Computed values

## LiS2Sb (R-3, No. 148), (10-11) face
r²SCAN+D4 results
IP: 5.44 eV